Calculated properties

Formula, Space group, Method, Magnetization M [μB per atom]
ordered ZrSe1.5S1.5, #6, HSE06+D3, 0.0